First-principles data

crystal & symmetry & theory & mean Zr NN distance [Å] \\
\hline
NaBiZr$_{2}$O$_{6}$ & C2/m & PBE & 1.896 \\